Relaxed structures from a DFT study of interstitial Co in Al2SbAs (P-4m2)

They can include metastable forms and reference structures, such as a clean host or a free molecule. Learned potentials proposed many of the starting structures, and made any amorphous part.

A periodic cell (Al24As12CoSb12, charge +3), relaxed in r2SCAN+rVV10:
49
Lattice="-4.1789 -8.3578 -5.9181 4.1789 -8.3578 5.9181 -8.3578 4.1789 5.9181" pbc="T T T"
As -2.086 -10.495 -2.934
As -6.33 -6.27 -2.903
Al -2.104 -12.587 -1.585
Al -6.273 -8.383 -1.574
Al -2.106 -8.418 -1.616
Al -6.261 -4.129 -1.62
Al -2.119 -4.147 -1.648
Sb -4.171 -12.527 0.039
Sb -8.349 -8.365 0.03
Sb -4.183 -8.344 0.004
Sb -4.188 -4.188 -0.019
Sb -0.032 -4.183 -0.03
Sb -8.412 -4.13 -0.027
Al -4.131 -10.434 1.617
Al 0.061 -10.416 1.597
Al -8.403 -6.261 1.612
Al -4.161 -6.258 1.58
Al -0.048 -6.273 1.597
Al -4.126 -2.095 1.565
Al 0.026 -2.122 1.629
Al -0.105 -14.636 1.671
Al -8.262 -2.087 1.655
As -10.449 -2.103 2.849
As -2.037 -10.447 2.923
As -6.276 -6.185 2.901
As 2.105 -10.408 2.98
As -2.111 -6.274 2.982
As 2.046 -6.266 2.951
As -6.194 -2.085 2.964
As -2.067 -2.08 2.954
As -6.258 -10.424 3.076
Al -6.274 -12.645 4.237
Al -6.29 -8.229 4.243
Al -2.064 -8.391 4.295
Al 2.079 -8.306 4.322
Al -6.245 -4.152 4.335
Al -2.056 -4.176 4.313
Al -6.266 -0.027 4.351
Sb -8.295 -12.508 5.908
Co -6.258 -10.449 5.941
Sb -8.304 -8.404 5.924
Sb -4.239 -8.389 5.875
Sb 0.003 -8.363 5.918
Sb -8.358 -4.166 5.875
Sb -4.14 -4.177 5.93
Al -4.212 -6.273 7.528
Al -0.007 -6.281 7.493
Al -4.222 -2.098 7.571
As -2.096 -6.346 8.838

A periodic cell (Al24As12CoSb12, charge +3, atomic moments summing to 1.8 μB), relaxed in r2SCAN+rVV10:
49
Lattice="-4.1789 -8.3578 -5.9181 4.1789 -8.3578 5.9181 -8.3578 4.1789 5.9181" pbc="T T T"
As -2.086 -6.272 -2.951
As -2.081 -10.47 -2.927
As -6.3 -6.259 -2.926
Al -2.056 -12.58 -1.61
Al -6.286 -8.363 -1.592
Al -2.067 -8.39 -1.598
Al -2.081 -4.159 -1.601
Al -6.289 -4.136 -1.609
Sb -4.158 -12.534 -0.029
Sb -4.177 -8.351 -0.031
Sb -4.192 -4.177 -0.029
Sb -0.012 -4.176 0.002
Sb -8.413 -4.148 -0.031
Al -4.158 -10.444 1.634
Al 0.061 -10.437 1.616
Al -8.402 -6.262 1.605
Al -4.174 -6.266 1.639
Al -0.014 -6.275 1.607
Al -4.161 -2.087 1.641
Al 0.032 -2.1 1.63
Al -0.033 -14.624 1.681
Al -8.331 -2.083 1.658
As -2.055 -10.454 2.924
As -6.29 -6.224 2.92
As -6.277 -10.45 2.958
As 2.11 -10.432 2.991
As -2.092 -6.277 2.97
As -6.251 -2.085 2.97
As -2.069 -2.079 2.957
Al -6.291 -12.589 4.239
Al -6.276 -8.309 4.236
Al -2.089 -8.387 4.293
Al 2.113 -8.321 4.308
Al -6.261 -4.169 4.326
Al -2.082 -4.178 4.306
Al -6.283 -0.005 4.336
Sb -8.322 -12.513 5.922
Co -6.258 -10.446 5.946
Sb -8.307 -8.386 5.917
Sb -4.214 -8.381 5.876
Sb 0.007 -8.364 5.884
Sb -8.344 -4.184 5.907
Sb -4.164 -4.186 5.896
Sb -4.188 0.011 5.906
Al -4.214 -6.271 7.514
Al -0.007 -6.271 7.545
Al -4.202 -2.091 7.508
As -2.11 -6.314 8.841
As -6.274 -2.094 8.861

A periodic cell (Al24As12CoSb12, charge +1, atomic moments summing to 1.9 μB), relaxed in r2SCAN+rVV10:
49
Lattice="-4.1789 -8.3578 -5.9181 4.1789 -8.3578 5.9181 -8.3578 4.1789 5.9181" pbc="T T T"
Sb -4.173 -8.354 -5.91
As -2.087 -10.468 -2.946
As -6.294 -6.269 -2.935
Al -2.088 -12.565 -1.599
Al -6.268 -8.37 -1.591
Al -2.091 -8.383 -1.604
Al -6.265 -4.155 -1.609
Al -2.1 -4.163 -1.607
Sb -4.17 -12.531 0.008
Sb -8.357 -8.351 0.001
Sb -4.177 -8.354 -0.002
Sb -8.372 -4.165 -0.004
Sb -4.186 -4.184 -0.004
Sb -0.017 -4.18 -0.004
Al -0.039 -14.627 1.633
Al -4.157 -10.441 1.592
Al 0.03 -10.434 1.598
Al -8.382 -6.269 1.599
Al -4.172 -6.268 1.587
Al -0.018 -6.272 1.588
Al -8.319 -2.082 1.621
Al -4.162 -2.093 1.583
Al 0.012 -2.105 1.608
As -2.071 -10.448 2.942
As 2.08 -6.269 2.946
As -6.271 -6.244 2.94
As -10.445 -2.093 2.938
As -6.266 -10.448 2.978
As -2.095 -6.268 2.964
As -6.242 -2.088 2.969
As -2.081 -2.088 2.956
Al -6.278 -12.573 4.286
Al -2.07 -8.369 4.297
Al -6.264 -8.323 4.282
Al 2.082 -8.333 4.315
Al -6.26 -4.174 4.33
Al -2.075 -4.176 4.316
Al -6.276 -0.004 4.335
Sb -8.336 -8.368 5.924
Sb -4.176 -8.362 5.905
Sb 0.001 -8.359 5.921
Sb -8.359 -4.18 5.906
Sb -4.161 -4.179 5.917
Co -6.265 -10.448 5.957
Al -4.196 -6.263 7.512
Al -0.004 -6.267 7.501
Al -4.194 -2.087 7.511
As -6.259 -6.254 8.889
As -2.095 -6.292 8.862

A periodic cell (Al24As12CoSb12, charge -1), relaxed in r2SCAN+rVV10 with forces of up to 0.12 eV/Å left:
49
Lattice="-4.1789 -8.3578 -5.9181 4.1789 -8.3578 5.9181 -8.3578 4.1789 5.9181" pbc="T T T"
Al -4.164 -6.416 -4.256
As -6.293 -6.272 -2.965
Al -2.1 -12.535 -1.599
Al -6.236 -8.366 -1.621
Al -2.124 -8.338 -1.594
Al -6.312 -4.186 -1.602
Al -2.118 -4.169 -1.588
Sb -0.02 -12.64 0.046
Sb -4.191 -12.523 0.001
Sb -8.338 -8.356 -0.021
Sb -0.025 -8.356 0.006
Sb -4.182 -8.342 0.032
Sb -8.411 -4.179 0.013
Sb -4.216 -4.184 0.012
Sb -0.016 -4.078 0.035
Al 0.001 -6.228 1.55
Al -0.009 -10.483 1.553
Al -4.18 -10.43 1.6
Al -8.324 -6.28 1.595
Al -4.183 -6.266 1.628
Al -8.331 -2.081 1.602
Al -4.182 -2.092 1.605
Al 0.034 -1.941 1.651
Co -11.077 -4.185 2.019
As 2.064 -10.463 2.934
As -6.265 -10.436 2.945
As 2.07 -6.249 2.936
As -2.089 -2.093 2.947
As -2.082 -10.454 2.953
As -10.345 -6.268 2.999
As -6.259 -6.27 2.99
As -2.07 -6.26 2.95
As -10.357 -2.067 2.995
As -6.256 -2.087 2.975
Al -6.271 -12.551 4.251
Al -6.3 -8.37 4.343
Al -2.089 -8.355 4.298
Al 2.035 -8.356 4.263
Al -6.29 -4.175 4.333
Al -2.1 -4.172 4.311
Al -6.291 0.003 4.342
Sb -4.174 -8.363 5.903
Sb -0.007 -8.366 5.912
Sb -4.183 -4.176 5.924
Al -4.196 -6.278 7.506
Al -0.005 -6.273 7.496
Al -4.186 -2.075 7.509
As -2.089 -6.301 8.845
Sb -4.192 -4.178 11.692

A periodic cell (Al24As12CoSb12, charge -1, atomic moments summing to 1.6 μB), relaxed in r2SCAN+rVV10:
49
Lattice="-4.1789 -8.3578 -5.9181 4.1789 -8.3578 5.9181 -8.3578 4.1789 5.9181" pbc="T T T"
As -6.169 -6.262 -3.041
As -2.068 -10.432 -2.898
As -2.058 -6.266 -2.675
Al -2.067 -12.547 -1.573
Al -6.269 -8.316 -1.628
Al -6.265 -4.206 -1.63
Al -2.065 -8.406 -1.455
Al -2.062 -4.126 -1.461
Sb -8.402 -4.171 -0.061
Sb -4.219 -8.364 0.038
Sb -12.493 -4.185 0.011
Sb -4.213 -4.149 0.03
Sb 0.051 -4.154 0.079
Al 0.304 -14.63 1.599
Al -4.179 -10.461 1.615
Al 0.056 -10.476 1.645
Al 0 -6.269 1.634
Al -8.405 -6.244 1.566
Al -4.185 -6.248 1.596
Al -8.636 -2.09 1.564
Al -4.228 -2.068 1.628
Al 0.024 -2.064 1.664
As -6.302 -6.202 2.911
As -6.383 -2.078 2.877
As -6.292 -10.463 2.95
As -2.072 -10.461 2.953
As -2.102 -6.269 2.973
As 2.103 -6.268 2.981
As -2.107 -2.073 2.965
Al -6.303 -12.614 4.22
Al -6.293 -8.303 4.211
Al -2.083 -8.374 4.318
Al 2.119 -8.352 4.335
Al -2.093 -4.168 4.324
Al -6.292 -4.127 4.277
Al -6.294 -0.037 4.287
Co -6.261 -10.472 5.582
Sb -8.305 -8.365 5.922
Sb -4.228 -8.369 5.863
Sb 0.013 -8.366 5.906
Sb -4.202 -4.179 5.899
Sb 0.003 -4.185 5.922
Sb -4.188 0.014 5.889
Sb -8.299 -4.199 5.991
Al -4.199 -6.289 7.484
Al 0.047 -6.286 7.511
Al -4.197 -2.083 7.492
As -2.087 -6.338 8.818
As -6.225 -6.286 8.926

A periodic cell (Al24As12CoSb12, atomic moments summing to 1.2 μB), relaxed in r2SCAN+rVV10:
49
Lattice="-4.1789 -8.3578 -5.9181 4.1789 -8.3578 5.9181 -8.3578 4.1789 5.9181" pbc="T T T"
As -6.31 -6.276 -2.949
Al -2.101 -12.562 -1.562
Al -6.268 -8.362 -1.598
Al -2.117 -8.345 -1.592
Al -6.285 -4.178 -1.607
Al -2.112 -4.151 -1.552
Sb -0.01 -12.605 0.041
Sb -0.017 -8.355 -0.004
Sb -4.187 -8.343 0.013
Sb -8.38 -4.175 0.004
Sb -4.212 -4.187 0.017
Sb -0.01 -4.111 0.039
Al -0.013 -10.466 1.567
Al -4.173 -10.432 1.586
Al -8.307 -6.28 1.586
Al -4.178 -6.271 1.618
Al -0.005 -6.247 1.569
Al -8.312 -2.067 1.584
Al -4.19 -2.091 1.602
Al -0.02 -14.716 1.673
Al -0.012 -1.998 1.671
Co -11.077 -4.179 1.972
As 2.075 -10.463 2.94
As -6.256 -10.429 2.938
As -2.087 -10.449 2.954
As -10.373 -6.303 2.961
As -6.254 -6.273 2.987
As -2.078 -6.261 2.956
As -6.259 -2.085 2.979
As -2.116 -2.089 2.97
As -10.377 -2.037 2.953
Al -6.237 -12.541 4.236
Al -6.29 -8.371 4.34
Al -2.083 -8.354 4.3
Al 2.037 -8.363 4.278
Al -6.281 -4.177 4.33
Al -2.109 -4.178 4.32
Al -6.292 0.011 4.335
Sb -4.171 -8.354 5.896
Sb -0.004 -8.372 5.912
Sb -4.191 -4.179 5.928
Sb -0.021 -4.168 5.92
Sb -4.184 -0.002 5.909
Al -4.187 -6.277 7.503
Al -0.007 -6.277 7.488
Al -4.179 -2.082 7.507
As -2.085 -6.293 8.846
As -6.275 -2.081 8.862
Sb -4.16 -4.18 11.7

A periodic cell (Al24As12CoSb12, atomic moments summing to 2.2 μB), relaxed in r2SCAN+rVV10:
49
Lattice="-4.1789 -8.3578 -5.9181 4.1789 -8.3578 5.9181 -8.3578 4.1789 5.9181" pbc="T T T"
Sb -4.173 -8.352 -5.909
As -6.314 -6.268 -2.947
Al -2.096 -12.553 -1.595
Al -6.278 -8.363 -1.596
Al -2.089 -8.372 -1.605
Al -6.272 -4.166 -1.609
Al -2.085 -4.172 -1.616
Sb -8.352 -8.356 0.016
Sb -4.183 -8.347 -0.004
Sb -8.37 -4.171 -0.004
Sb -4.176 -4.182 -0.018
Al -0.036 -14.624 1.632
Al -4.171 -10.441 1.593
Al 0.016 -10.429 1.591
Al -8.363 -6.263 1.601
Al -4.18 -6.257 1.588
Al -0.016 -6.268 1.595
Al -8.319 -2.085 1.617
Al -4.146 -2.093 1.579
Al 0.019 -2.105 1.601
As -2.08 -10.449 2.942
As -10.441 -2.093 2.931
As -6.266 -10.448 2.985
As -10.438 -6.282 2.969
As -2.098 -6.268 2.964
As 2.083 -6.267 2.954
As -6.268 -6.229 2.953
As -6.219 -2.091 2.955
As -2.071 -2.089 2.954
Al -6.279 -12.565 4.289
Al -2.081 -8.367 4.303
Al -6.271 -8.33 4.285
Al 2.09 -8.343 4.311
Al -6.248 -4.162 4.321
Al -2.086 -4.175 4.319
Al -6.258 -0.019 4.324
Sb -8.348 -8.362 5.924
Sb -4.184 -8.362 5.908
Sb 0.004 -8.361 5.907
Sb -8.349 -4.166 5.904
Sb -4.165 -4.182 5.932
Sb -0.005 -4.182 5.93
Sb -8.357 -0.007 5.909
Co -6.27 -10.445 5.966
Al -4.192 -6.273 7.518
Al -0.028 -6.282 7.508
Al -4.184 -2.091 7.523
As -6.266 -6.259 8.878
As -2.105 -6.309 8.878

A periodic cell (Al24As12CoSb12, charge +2, atomic moments summing to 1.4 μB), relaxed in r2SCAN+rVV10:
49
Lattice="-4.1789 -8.3578 -5.9181 4.1789 -8.3578 5.9181 -8.3578 4.1789 5.9181" pbc="T T T"
As -2.081 -10.466 -2.921
As -6.307 -6.261 -2.929
As -2.087 -6.267 -2.939
Al -2.077 -12.579 -1.596
Al -6.267 -8.367 -1.592
Al -2.089 -8.386 -1.577
Al -2.106 -4.154 -1.577
Al -6.267 -4.14 -1.607
Sb -4.16 -12.54 -0.002
Sb -4.184 -8.35 -0.001
Sb -4.199 -4.179 0.006
Sb -0.009 -4.174 0.004
Sb -8.407 -4.145 -0.033
Al -4.149 -10.447 1.577
Al 0.055 -10.438 1.623
Al -8.401 -6.261 1.607
Al -4.171 -6.268 1.592
Al -0.019 -6.274 1.611
Al -4.158 -2.086 1.589
Al 0.026 -2.098 1.638
Al -0.033 -14.622 1.685
Al -8.334 -2.082 1.661
As -6.265 -10.451 2.944
As -2.063 -10.454 2.925
As -6.283 -6.23 2.916
As 2.109 -10.431 2.998
As -2.1 -6.277 2.97
As -6.244 -2.085 2.963
As -2.08 -2.083 2.956
Al -6.289 -12.581 4.236
Al -6.273 -8.318 4.232
Al -2.064 -8.386 4.295
Al 2.089 -8.319 4.326
Al -6.262 -4.171 4.317
Al -2.061 -4.18 4.308
Al -6.283 -0.004 4.326
Sb -8.323 -12.512 5.923
Sb -8.308 -8.385 5.917
Sb -4.206 -8.382 5.875
Sb 0.003 -8.364 5.916
Sb -8.342 -4.184 5.91
Sb -4.16 -4.187 5.892
Sb -4.186 0.012 5.901
Co -6.26 -10.446 5.951
Al -4.213 -6.271 7.516
Al -0.005 -6.272 7.496
Al -4.2 -2.091 7.506
As -2.104 -6.309 8.836
As -6.272 -2.094 8.865

A periodic cell (Al24As12CoSb12, charge -1), relaxed in r2SCAN+rVV10 with forces of up to 0.16 eV/Å left:
49
Lattice="-4.1789 -8.3578 -5.9181 4.1789 -8.3578 5.9181 -8.3578 4.1789 5.9181" pbc="T T T"
As -6.264 -6.277 -2.957
As -2.111 -10.549 -2.945
Al -1.936 -8.387 -1.67
Al -2.107 -12.599 -1.588
Al -6.235 -8.36 -1.569
Al -6.282 -4.185 -1.603
Al -2.068 -4.197 -1.562
Sb -4.07 -8.347 -0.054
Sb -8.344 -8.338 0.008
Sb -8.374 -4.178 -0.033
Sb -4.19 -4.165 0.008
Sb 0.027 -4.131 0.036
Sb 0.027 -8.355 0.13
Al 0.011 -14.56 1.601
Al -4.165 -10.421 1.565
Al -4.167 -6.271 1.58
Al -8.381 -6.232 1.588
Al 0.008 -6.221 1.617
Al -8.358 -2.115 1.601
Al -4.197 -2.082 1.617
Al 0.004 -2.019 1.624
Al 0.018 -10.44 1.666
As -6.279 -10.472 2.901
As -6.259 -6.38 2.901
As -2.097 -10.453 2.97
As -2.084 -6.26 2.965
As -10.436 -2.074 2.968
As -6.284 -2.074 2.967
As -2.097 -2.084 2.972
Co -8.355 -5.66 3.884
Al -6.404 -4.226 4.218
Al -6.268 -12.537 4.276
Al -6.266 -8.409 4.288
Al -2.098 -8.355 4.317
Al 2.097 -8.383 4.33
Al -2.13 -4.178 4.339
Al -6.255 0.002 4.326
Sb -4.287 -4.201 5.85
Sb -8.336 -12.482 5.922
Sb -4.19 -8.381 5.918
Sb -0.002 -8.359 5.923
Sb -8.349 -8.287 5.901
Sb -0.022 -4.185 5.93
Al -4.19 -6.266 7.48
Al -0.007 -6.269 7.526
Al -4.2 -2.115 7.461
As -6.233 -6.303 8.915
As -2.108 -6.282 8.866
As -6.253 -2.134 8.879

A periodic cell (Al24As12CoSb12, charge -1), relaxed in r2SCAN+rVV10 with forces of up to 0.14 eV/Å left:
49
Lattice="-4.1789 -8.3578 -5.9181 4.1789 -8.3578 5.9181 -8.3578 4.1789 5.9181" pbc="T T T"
Sb -4.146 -8.335 -5.772
Al -4.334 -6.282 -4.101
Co -3.655 -8.301 -3.031
As -6.546 -6.127 -3.03
As -2.066 -6.291 -2.87
Al -5.958 -8.368 -2.096
Al -2.04 -12.527 -1.555
Al -6.4 -4.122 -1.644
Al -1.821 -8.407 -1.534
Al -2.038 -4.211 -1.495
Sb -8.099 -8.371 -0.165
Sb -4.086 -8.369 -0.185
Sb -4.269 -4.189 -0.092
Sb 0.022 -12.595 0.101
Sb -8.39 -4.158 0.054
Sb 0.075 -4.098 0.121
Al -4.237 -10.434 1.473
Al -8.312 -6.346 1.525
Al -4.203 -6.297 1.468
Al -4.361 -2.125 1.519
Al 0.055 -6.238 1.645
Al -8.414 -2.072 1.639
Al 0.012 -10.48 1.663
Al -0.104 -2.032 1.827
As -6.269 -10.433 2.945
As -2.166 -10.419 2.892
As -6.235 -6.3 2.931
As -2.129 -6.302 2.877
As -2.333 -2.238 2.869
As -10.34 -6.287 2.97
As -6.335 -2.076 2.998
As 2.069 -10.454 3.081
Al -6.283 -8.363 4.34
Al -2.156 -8.353 4.264
Al -6.207 -4.203 4.295
Al -2.196 -4.241 4.259
Al -6.293 -12.507 4.364
Al 2.103 -8.344 4.444
Al -6.196 0.014 4.396
Sb -0.072 -4.163 5.799
Sb -4.196 -8.35 5.938
Sb -0.092 -8.341 5.9
Sb -8.192 -4.193 6.023
Sb -4.178 -4.204 5.967
Al -0.211 -6.204 7.441
Al -4.164 -2.028 7.46
Al -4.263 -6.278 7.571
As -2.188 -6.253 8.927
As -6.208 -2.094 8.932

A periodic cell (Al24As12CoSb12, charge -1, atomic moments summing to 1.4 μB), relaxed in r2SCAN+rVV10 with forces of up to 0.11 eV/Å left:
49
Lattice="-4.1789 -8.3578 -5.9181 4.1789 -8.3578 5.9181 -8.3578 4.1789 5.9181" pbc="T T T"
As -6.267 -6.274 -2.955
As -2.131 -10.536 -2.936
Al -1.994 -8.343 -1.683
Al -2.115 -12.603 -1.589
Al -6.245 -8.357 -1.586
Al -6.276 -4.19 -1.591
Al -2.08 -4.183 -1.576
Sb -4.104 -8.356 -0.05
Sb -8.347 -8.357 0.004
Sb -8.374 -4.182 -0.019
Sb -4.184 -4.164 0.012
Sb 0.015 -8.371 0.136
Al -0.001 -14.608 1.603
Al -4.166 -10.431 1.573
Al -8.366 -6.253 1.58
Al -4.149 -6.279 1.564
Al 0.01 -6.217 1.635
Al -8.358 -2.106 1.597
Al -4.183 -2.066 1.602
Al -0.023 -2.067 1.591
Al 0.005 -10.481 1.668
As -6.272 -10.472 2.915
As -6.272 -2.044 2.949
As -2.106 -10.465 2.977
As -6.225 -6.346 2.96
As -2.089 -6.27 2.969
As -10.443 -2.056 2.953
As -2.097 -2.087 2.969
Co -8.352 -5.571 3.901
Al -6.355 -4.152 4.225
Al -6.27 -12.54 4.283
Al -6.264 -8.418 4.304
Al -2.099 -8.364 4.321
Al 2.104 -8.383 4.323
Al -2.105 -4.181 4.331
Al -6.256 0.022 4.317
Sb -8.337 -12.517 5.921
Sb -4.188 -8.376 5.917
Sb 0.007 -8.351 5.907
Sb -8.362 -8.345 5.91
Sb -4.249 -4.189 5.86
Sb -0.013 -4.189 5.933
Sb -8.34 0.012 5.927
Al -4.195 -6.266 7.482
Al -0.006 -6.274 7.523
Al -4.189 -2.116 7.478
As -6.241 -6.294 8.904
As -2.107 -6.269 8.86
As -6.247 -2.132 8.881

A periodic cell (Al24As12CoSb12, charge -1), relaxed in r2SCAN+rVV10:
49
Lattice="-4.1789 -8.3578 -5.9181 4.1789 -8.3578 5.9181 -8.3578 4.1789 5.9181" pbc="T T T"
As -2.277 -10.239 -2.962
As -2.134 -6.207 -3.007
As -6.292 -6.289 -2.938
Al -2.055 -12.396 -1.814
Al -2.115 -4.129 -1.653
Al -2.175 -8.225 -1.587
Al -6.302 -8.349 -1.51
Al -6.335 -4.209 -1.544
Sb -4.073 -12.537 -0.054
Sb -4.175 -4.135 -0.029
Sb -0.053 -4.132 0.002
Sb -4.201 -8.312 0.074
Sb -8.354 -4.473 0.165
Al -0.055 -14.629 1.544
Al -0.023 -10.47 1.476
Al -4.172 -10.468 1.585
Al 0.032 -6.252 1.56
Al -4.115 -6.183 1.598
Al -8.381 -2.224 1.563
Al -4.217 -2.071 1.611
Al -0.122 -2.012 1.567
Al -8.382 -6.634 2.033
As -2.071 -10.497 2.94
As -2.031 -6.281 2.947
As -6.228 -10.527 2.989
As -6.131 -6.112 2.988
As -2.151 -2.07 3.005
As -6.298 -2.037 2.98
Co -8.369 -8.94 3.104
Al 2.055 -8.353 4.241
Al -6.282 -8.271 4.151
Al -2.091 -8.395 4.297
Al -2.018 -4.199 4.311
Al -6.234 -4.092 4.347
Al -6.203 -12.587 4.385
Al -6.266 0.016 4.399
Sb -4.225 -8.505 5.848
Sb -8.36 -8.402 5.798
Sb 0.003 -8.366 5.899
Sb -4.116 -4.367 5.882
Sb -8.384 -4.15 5.864
Sb -4.193 -0.158 6.065
Al -4.157 -6.437 7.496
Al 0.005 -6.267 7.487
Al -4.114 -2.373 7.491
As -6.291 -6.27 8.789
As -6.244 -2.104 8.824
As -2.069 -6.301 8.889
Sb -4.227 -4.165 11.761

A periodic cell (Al48As24CoSb24, atomic moments summing to 2.2 μB), relaxed in r2SCAN+rVV10:
97
Lattice="0 8.3578 11.8363 8.3578 -12.5367 0 8.3578 12.5367 0" pbc="T T T"
Sb 8.36 -8.356 0.007
Sb 4.175 -4.17 -0.001
Sb 4.178 -0.004 0.003
Sb 8.352 -0.003 0.006
Sb 12.535 -0.002 0.009
Sb 16.71 0.003 0
Co 2.087 2.087 0.047
Sb 4.176 4.18 0.005
Sb 8.352 4.187 0.014
Sb 12.535 4.182 0.009
Al 8.314 -10.446 1.617
Al 8.365 -6.255 1.608
Al 4.173 -2.1 1.612
Al 8.361 -2.096 1.594
Al 12.534 -2.094 1.598
Al 4.218 2.085 1.613
Al 8.367 2.09 1.596
Al 12.531 2.087 1.598
Al 4.173 6.281 1.607
Al 8.359 6.278 1.601
Al 12.536 6.279 1.596
Al 8.362 10.438 1.606
As 2.087 2.09 2.935
As 6.269 -6.265 2.96
As 10.447 -6.262 2.973
As 6.271 -2.086 2.96
As 10.446 -2.088 2.965
As 6.292 2.084 2.981
As 10.448 2.092 2.966
As 14.599 2.083 2.993
As 6.266 6.272 2.963
As 10.448 6.268 2.965
As 6.266 10.45 2.961
As 10.445 10.437 2.972
Al 6.269 -4.175 4.322
Al 10.444 -4.171 4.332
Al 2.092 -0.006 4.314
Al 6.276 -0.011 4.336
Al 10.447 0 4.326
Al 14.612 -0.014 4.34
Al 2.089 4.181 4.317
Al 6.277 4.186 4.324
Al 10.444 4.182 4.328
Al 14.62 4.189 4.329
Al 10.447 8.348 4.334
Al 6.264 8.361 4.324
Sb 8.355 -4.176 5.929
Sb 4.176 0.009 5.917
Sb 8.364 0.001 5.936
Sb 12.523 -0.002 5.937
Sb 4.181 4.171 5.91
Sb 8.354 4.189 5.923
Sb 12.534 4.19 5.922
Sb 4.173 8.358 5.926
Sb 8.35 8.356 5.921
Sb 12.54 8.357 5.918
Sb 8.358 12.547 5.909
Sb 8.354 16.706 5.91
Al 8.357 -6.28 7.501
Al 8.358 -2.089 7.525
Al 4.18 2.09 7.517
Al 8.357 2.102 7.51
Al 12.54 2.1 7.508
Al 4.181 6.259 7.502
Al 8.359 6.271 7.519
Al 12.535 6.276 7.518
Al 4.18 10.442 7.522
Al 12.527 10.446 7.503
Al 8.372 10.453 7.499
Al 8.357 14.624 7.514
As 6.259 -2.087 8.869
As 10.449 -2.094 8.915
As 6.273 2.087 8.883
As 10.448 2.124 8.873
As 2.089 6.232 8.866
As 6.262 6.269 8.88
As 10.446 6.283 8.881
As 14.632 6.268 8.877
As 6.28 10.449 8.864
As 10.448 10.449 8.884
As 6.265 14.624 8.882
As 10.445 14.616 8.877
Al 6.259 -0.008 10.234
Al 10.446 0.031 10.221
Al 2.089 4.157 10.238
Al 6.267 4.179 10.241
Al 10.445 4.202 10.238
Al 14.625 4.179 10.241
Al 2.09 8.319 10.223
Al 6.276 8.366 10.226
Al 10.449 8.361 10.241
Al 14.61 8.364 10.226
Al 6.28 12.528 10.229
Al 10.443 12.536 10.242
Sb 8.357 4.176 11.833
Sb 12.532 4.178 11.835
Sb 8.356 16.72 11.835

A periodic cell (Al48As24CoSb24, charge +1, atomic moments summing to 1.9 μB), relaxed in r2SCAN+rVV10:
97
Lattice="0 8.3578 11.8363 8.3578 -12.5367 0 8.3578 12.5367 0" pbc="T T T"
Sb 8.366 -8.363 0.003
Sb 4.183 -4.166 0.002
Sb 12.54 -4.191 0
Sb 0.007 0.006 0
Sb 4.175 0.004 0
Sb 8.354 -0.007 -0.001
Co 2.092 2.088 0.033
Sb 4.176 4.172 0.001
Sb 8.356 4.189 0.004
Sb 12.543 4.187 0.003
Al 8.312 -10.448 1.624
Al 8.372 -6.261 1.616
Al 4.169 -2.093 1.617
Al 8.358 -2.099 1.593
Al 12.539 -2.098 1.595
Al 4.229 2.088 1.623
Al 8.368 2.089 1.589
Al 12.529 2.088 1.588
Al 4.169 6.273 1.615
Al 8.359 6.281 1.597
Al 12.54 6.279 1.599
Al 8.371 10.444 1.613
As 2.091 2.092 2.925
As 6.274 -6.268 2.96
As 10.449 -6.256 2.974
As 6.269 -2.086 2.957
As 10.448 -2.085 2.955
As 6.293 2.087 2.98
As 10.448 2.089 2.96
As 14.603 2.088 2.98
As 6.266 6.269 2.959
As 10.448 6.264 2.958
As 10.447 10.438 2.972
As 6.271 10.45 2.956
Al 6.272 -4.175 4.322
Al 10.449 -4.161 4.332
Al 2.091 -0.011 4.313
Al 6.271 -0.013 4.336
Al 10.449 0 4.32
Al 14.622 -0.013 4.335
Al 2.09 4.193 4.317
Al 6.27 4.19 4.331
Al 10.448 4.178 4.323
Al 14.626 4.189 4.332
Al 10.447 8.341 4.33
Al 6.267 8.362 4.322
Sb 8.361 -4.173 5.923
Sb 4.174 0.01 5.915
Sb 8.367 -0.003 5.923
Sb 12.53 -0.004 5.926
Sb 0.005 4.172 5.915
Sb 4.177 4.171 5.915
Sb 8.361 4.183 5.92
Sb 12.536 4.182 5.92
Sb 4.18 8.365 5.923
Sb 8.355 8.353 5.917
Sb 12.541 8.351 5.914
Sb 8.364 12.548 5.911
Al 8.351 -6.27 7.506
Al 8.345 -2.088 7.523
Al 4.18 2.09 7.521
Al 8.35 2.092 7.507
Al 12.549 2.091 7.509
Al 4.188 6.268 7.505
Al 8.359 6.27 7.519
Al 12.538 6.269 7.518
Al 4.195 10.448 7.525
Al 12.522 10.447 7.498
Al 8.378 10.45 7.498
Al 8.361 14.627 7.519
As 6.256 -2.086 8.864
As 10.447 -2.09 8.911
As 6.272 2.088 8.883
As 10.448 2.11 8.863
As 2.09 6.247 8.862
As 6.265 6.27 8.881
As 10.448 6.269 8.879
As 14.63 6.27 8.882
As 10.449 10.449 8.881
As 6.285 10.45 8.864
As 6.269 14.624 8.883
As 10.448 14.627 8.88
Al 6.261 -0.012 10.227
Al 10.449 0.041 10.218
Al 2.091 4.171 10.25
Al 6.267 4.18 10.243
Al 10.448 4.188 10.248
Al 14.626 4.179 10.243
Al 2.09 8.315 10.216
Al 6.277 8.372 10.223
Al 10.448 8.357 10.238
Al 14.618 8.372 10.223
Al 6.28 12.525 10.226
Al 10.449 12.54 10.242
Sb 8.356 4.166 11.833
Sb 12.542 8.35 11.835
Sb 8.356 16.729 11.835
